{"formula": "regular Si-N bond near the nitrided SiO2/4H-SiC interface on the polar faces", "case": "0.3 Å into the amorphous SiO2 from interface 1, the Si face, (0001), of 4H-SiC against nitrided SiO2, total charge 0, reaction: Si-N + HF → Si-F + H-N", "xc": "r2SCAN", "remark": "one path at one site in one model; an end point may not be fully relaxed; the path dips below its start; not checked against measurements", "ΔEIS vs. neutral site + HF(g) [eV]": 0.46}
{"formula": "an O vacancy near the interface of HfO2/SiO2 on Si0.75Ge0.25(001) strained to Si", "case": "2.6 Å into the amorphous SiO2 from interface 1, the upper (001) face of Si0.75Ge0.25 against SiO2, total charge 0, reaction: among the atoms of Si-Si + HF, a step that breaks F-H and forms Hf-O, O-Hf, Si-H and Si-F", "xc": "HISS", "remark": "one path at one site in one model; the reactants have a lower arrangement; not checked against measurements", "ΔEIS vs. neutral site + HF(g) [eV]": 0.45}